{"formula": "amorphous phase of InGaZnO4 (3 K/ps quench)", "case": "Zn atom (bonded to 3 O; to 4 O without the defect; 3.18 Å from the defect) at interstitial H (charge -1; as a hydroxyl; nearest metals In at 2.5 Å, In at 2.5 Å, In at 2.7 Å, Zn at 2.8 Å and Zn at 2.8 Å)", "xc": "r2SCAN", "remark": "not checked against measurements; a learned potential made the glass; it may ionize in a larger cell; metals trap two of the electrons, and in HSE06 such forms are almost never as stable as charge +1; includes a lasting rearrangement of the glass; without the cell's charged background, about 0.2 eV higher per unit of positive charge; with the core hole its sign may differ", "initial-state Zn 1s core-level shift (CLS) from the mean Zn binding energy in the defect-free film [eV]": -0.07, "Zn 1s binding energy shift without final-state effects, relative to the same atom in the absence of the defect [eV]": -0.04}